DFT results

| Crystal | Symmetry | Functional | Computed least direct gap [eV] |
|---|---|---|---|
| Ca$_{2}$Ti$_{2}$O$_{5}$Cl$_{2}$ | I4/mmm, no. 139 | HSE06 | 4.37 |